Simulation summary

At the DFT (r2SCAN) level, a-Y$_{2}$O$_{3}$ on a Ge substrate (remark: a learned potential made the glass; this method failed its lab check) shows an insulator density of 4.997 g/cm³ and an optical dielectric constant of the insulator of 3.810.
At the DFT (r2SCAN) level, a-La$_{0.9}$Tm$_{0.1}$O$_{1.5}$ on a 4H-SiC substrate (remark: a learned potential made the glass) shows an insulator density of 6.161 g/cm³ and an optical dielectric constant of the insulator of 4.082.
At the DFT (r2SCAN) level, a-Mg$_{0.8}$Zr$_{0.2}$O$_{1.2}$ on a 4H-SiC substrate (remark: a learned potential made the glass) shows an insulator density of 3.572 g/cm³ and an optical dielectric constant of the insulator of 3.256.
According to DFT (r2SCAN), amorphous Ta0.8Si0.2O2.4 on GaN (remark: a learned potential made the glass) has an insulator density of 5.879 g/cm³ and an optical dielectric constant of the insulator of 3.492.
At the DFT (r2SCAN) level, a-ZrO$_{2}$ on a 1L-MoS$_{2}$ substrate (remark: a learned potential made the glass; this method failed its lab check) shows an insulator density of 5.262 g/cm³ and an optical dielectric constant of the insulator of 4.525.
At the DFT (r2SCAN) level, amorphous Zr0.9La0.1O1.67N0.19 on GaN (remark: a learned potential made the glass) shows an insulator density of 5.375 g/cm³ and an optical dielectric constant of the insulator of 4.677.
At the DFT (r2SCAN) level, a-B$_{0.6}$Zn$_{0.4}$O$_{0.79}$N$_{0.34}$ on a Si substrate (remark: a learned potential made the glass; this method failed its lab check) shows an insulator density of 3.165 g/cm³ and an optical dielectric constant of the insulator of 2.971.
According to DFT (r2SCAN), amorphous Zr0.6Al0.4O1.8 on InSb (remark: a learned potential made the glass; this method failed its lab check) has an insulator density of 4.509 g/cm³ and an optical dielectric constant of the insulator of 3.832.
According to DFT (r2SCAN), a-AlPO$_{4}$ on a GaN substrate (remark: a learned potential made the glass) has an insulator density of 2.137 g/cm³ and an optical dielectric constant of the insulator of 2.068.
According to DFT (r2SCAN), a-Sc$_{2}$Si$_{2}$O$_{7}$ on a 1L-MoS$_{2}$ substrate (remark: a learned potential made the glass; this method failed its lab check) has an insulator density of 2.704 g/cm³ and an optical dielectric constant of the insulator of 2.813.
According to DFT (r2SCAN), a-B$_{2}$Si$_{2}$O$_{7}$ on a 1L-MoS$_{2}$ substrate (remark: a learned potential made the glass; this method failed its lab check) has an insulator density of 1.890 g/cm³ and an optical dielectric constant of the insulator of 2.024.
At the DFT (r2SCAN) level, a-Zr$_{0.7}$Lu$_{0.3}$O$_{1.85}$ on a GaN substrate (remark: a learned potential made the glass) shows an insulator density of 6.382 g/cm³ and an optical dielectric constant of the insulator of 4.242.
At the DFT (r2SCAN) level, a-AlBO$_{3}$ on an InAs substrate (remark: a learned potential made the glass; this method failed its lab check) shows an insulator density of 2.265 g/cm³ and an optical dielectric constant of the insulator of 2.307.
According to DFT (r2SCAN), a-Ho$_{2}$O$_{3}$ on an InP substrate (remark: a learned potential made the glass; this method failed its lab check) has an insulator density of 8.359 g/cm³ and an optical dielectric constant of the insulator of 3.783.
According to DFT (r2SCAN), a-Si$_{0.6}$Pr$_{0.4}$O$_{1.8}$ on a GaN substrate (remark: a learned potential made the glass) has an insulator density of 4.162 g/cm³ and an optical dielectric constant of the insulator of 2.950.
According to DFT (r2SCAN), a-Dy$_{0.9}$Al$_{0.1}$O$_{1.09}$N$_{0.27}$ on a Si substrate (remark: a learned potential made the glass; this method failed its lab check) has an insulator density of 7.809 g/cm³ and an optical dielectric constant of the insulator of 4.250.
At the DFT (r2SCAN) level, a-Si$_{0.9}$Be$_{0.1}$O$_{1.9}$ on a 4H-SiC substrate (remark: a learned potential made the glass) shows an insulator density of 2.239 g/cm³ and an optical dielectric constant of the insulator of 2.160.
At the DFT (r2SCAN) level, a-Y$_{0.6}$Zr$_{0.4}$O$_{1.7}$ on a Si substrate (remark: a learned potential made the glass; this method failed its lab check) shows an insulator density of 5.171 g/cm³ and an optical dielectric constant of the insulator of 4.077.
At the DFT (r2SCAN) level, a-La$_{0.6}$Ba$_{0.4}$O$_{1.3}$ on a 4H-SiC substrate (remark: a learned potential made the glass) shows an insulator density of 5.443 g/cm³ and an optical dielectric constant of the insulator of 3.773.
According to DFT (r2SCAN), a-Hf$_{0.7}$Ga$_{0.3}$O$_{1.85}$ on a 4H-SiC substrate (remark: a learned potential made the glass) has an insulator density of 7.637 g/cm³ and an optical dielectric constant of the insulator of 3.803.
At the DFT (r2SCAN) level, amorphous Si0.6Ga0.4O1.8 on monolayer MoS2 (remark: a learned potential made the glass; this method failed its lab check) shows an insulator density of 2.981 g/cm³ and an optical dielectric constant of the insulator of 2.413.
According to DFT (r2SCAN), a-GaYO$_{3}$ on a 3C-SiC substrate (remark: a learned potential made the glass; this method failed its lab check) has an insulator density of 4.961 g/cm³ and an optical dielectric constant of the insulator of 3.523.
According to DFT (r2SCAN), a-Be$_{2}$In$_{2}$O$_{5}$ on a GaN substrate (remark: a learned potential made the glass) has an insulator density of 5.186 g/cm³ and an optical dielectric constant of the insulator of 3.635.
At the DFT (r2SCAN) level, a-Be$_{0.9}$Si$_{0.1}$O$_{1.1}$ on a 1L-WS$_{2}$ substrate (remark: a learned potential made the glass; this method failed its lab check) shows an insulator density of 2.351 g/cm³ and an optical dielectric constant of the insulator of 2.562.
At the DFT (r2SCAN) level, amorphous Be0.8Al0.2O1.1 on monolayer MoS2 (remark: a learned potential made the glass; this method failed its lab check) shows an insulator density of 2.464 g/cm³ and an optical dielectric constant of the insulator of 2.612.
According to DFT (r2SCAN), a-Hf$_{0.9}$In$_{0.1}$O$_{1.95}$ on a GaN substrate (remark: a learned potential made the glass) has an insulator density of 8.815 g/cm³ and an optical dielectric constant of the insulator of 4.135.
At the DFT (r2SCAN) level, amorphous BeO on Si (remark: a learned potential made the glass; this method failed its lab check) shows an insulator density of 2.383 g/cm³ and an optical dielectric constant of the insulator of 2.650.
At the DFT (r2SCAN) level, a-Mg$_{0.9}$La$_{0.1}$O$_{1.05}$ on a Ge substrate (remark: a learned potential made the glass; this method failed its lab check) shows an insulator density of 3.427 g/cm³ and an optical dielectric constant of the insulator of 3.068.
According to DFT (r2SCAN), a-Mg$_{0.8}$Ti$_{0.2}$O$_{1.2}$ on a GaN substrate (remark: a learned potential made the glass) has an insulator density of 3.196 g/cm³ and an optical dielectric constant of the insulator of 3.314.
According to DFT (r2SCAN), a-Ga$_{0.6}$Pr$_{0.4}$O$_{0.91}$N$_{0.39}$ on a GaN substrate (remark: a learned potential made the glass) has an insulator density of 5.769 g/cm³ and an optical dielectric constant of the insulator of 4.385.
According to DFT (r2SCAN), a-Mg$_{0.9}$Hf$_{0.1}$O$_{1.1}$ on a GaN substrate (remark: a learned potential made the glass) has an insulator density of 3.921 g/cm³ and an optical dielectric constant of the insulator of 3.063.
According to DFT (r2SCAN), a-TmO$_{1.29}$N$_{0.14}$ on a Ge substrate (remark: a learned potential made the glass; this method failed its lab check) has an insulator density of 9.096 g/cm³ and an optical dielectric constant of the insulator of 4.066.